Calculated properties

The point defect Ga$_{\mathrm{Al}}$ (next to 11 Mo and 1 Nb) in orthorhombic NbMo$_{11}$Al$_{4}$ (space group Amm2) (substituted fraction x = 1/8) was studied in HSE06, where its substitution energy equals 0.23 eV.

The point defect Pb$_{\mathrm{In}}$ (site 4 of 4) in triclinic In$_{2}$SiO$_{5}$ (space group P$\bar{1}$) (substituted fraction x = 1/8) was studied in r2SCAN+rVV10, where its substitution energy equals 2.95 eV.

Within r²SCAN, C substituting for N (next to 2 Fe) in Ca2FeN2 (space group C2/m) (1 in 12) (remark: not the ground state) is found to have a substitution energy of 1.64 eV.

The point defect Ga$_{\mathrm{Zn}}$ (next to 6 Cu and 8 Zn) in tetragonal Cu$_{4}$Zn$_{3}$ (space group I4/mmm) (substituted fraction x = 1/15) was studied in PET-OMAD-S (machine-learned potential), where its substitution energy equals -0.01 eV.

Within rVV10, the point defect In$_{\mathrm{Sn}}$ in rhombohedral PbSnS$_{2}$ (space group R$\bar{3}$m) (substituted fraction x = 1/7) (remark: doubtful: it includes the strain energy of another functional's geometry) is found to have a substitution energy of 0.42 eV.

The point defect P$_{\mathrm{C}}$ (next to 6 Zr) in trigonal ordered Hf$_{0.5}$Zr$_{1.5}$C (space group P$\bar{3}$m1) (substituted fraction x = 1/12) was studied in PBEsol, where its substitution energy equals -0.29 eV.

The point defect Se$_{\mathrm{N}}$ in monoclinic Ga$_{4}$NP$_{2}$As (space group Pm) (substituted fraction x = 1/4) was studied in r2SCAN+rVV10, where its substitution energy equals -0.71 eV.

Within PBEsol, Al substituting for Zn (next to 4 Hf, 4 Y and 3 Zn) in Y2Hf3Zn2 (space group R3m) (1 in 8) is found to have a substitution energy of -0.04 eV.

C substituting for N (site 2 of 4) in Sc5Al3N8 (space group P2/m) (1 in 16) was studied in SOGGA (remark: doubtful: it includes the strain energy of another functional's geometry), where its substitution energy equals 4.28 eV.

The point defect La$_{\mathrm{Ba}}$ in rhombohedral Ba$_{3}$Cr$_{2}$S$_{6}$ (space group R$\bar{3}$c) (substituted fraction x = 1/12) was studied in r²SCAN (remark: not the ground state), where its substitution energy equals -0.57 eV.

Within PBEsol, V substituting for Nb in NbIr (space group P4/mmm) (1 in 16) is found to have a substitution energy of 0.13 eV.

Within PET-OMat-S (machine-learned potential), the point defect Cl$_{\mathrm{Se}}$ in tetragonal Co$_{2}$AuSe$_{4}$ (space group I4$_{1}$/amd) (substituted fraction x = 1/16) is found to have a substitution energy of -0.21 eV.